Computed values

DFT-LDA gives the point defect Ta_Ti (q = 0) (next to 4 Ge and 6 Si) in Ti3TaGe2Si6 (No. 21) (48-atom cell, chemical potentials of the pure elements) (remark: doubtful: it includes the strain energy of another functional's geometry) a defect formation energy of 0.42 eV.
MACE-MPA-0 (machine-learned potential) gives a neutral N interstitial in Sc2SnN (P63/mmc) (32-atom cell, from the pure elements) a defect formation energy of -0.50 eV.
PET-MAD-S 1.6 (machine-learned potential) predicts that a neutral Zn vacancy in SrCa2Zn2Ga2 (R-3m) (28-atom cell, from the pure elements) has a defect formation energy of 1.12 eV.
HSE06 hybrid DFT gives a neutral O vacancy (site 3 of 3) in SrCaAl4O8 (Imm2) (42-atom cell, from the pure elements) a defect formation energy of 6.30 eV.
PET-OMat-S (machine-learned potential) predicts that the point defect Vac_Be (q = 0) in Sr3BeN2O (No. 123) (28-atom cell, chemical potentials of the pure elements) has a defect formation energy of 4.66 eV.
HSE06 hybrid DFT predicts that a neutral S vacancy (site 1 of 3) in In2Ga2S5Se (C2) (30-atom cell, from the pure elements) (remark: doubtful: it includes the strain energy of another functional's geometry) has a defect formation energy of 1.36 eV.
r2SCAN meta-GGA gives the point defect Vac_Ag (q = 0) (next to 8 Ag and 4 Au) in Au2Ag7InSn2 (No. 38) (36-atom cell, chemical potentials of the pure elements) a defect formation energy of 0.86 eV.
r2SCAN meta-GGA gives the point defect Ti_Hf (q = 0) (site 3 of 3) in Hf5TiN6 (No. 10) (24-atom cell, chemical potentials of the pure elements) (remark: doubtful) a defect formation energy of 0.04 eV.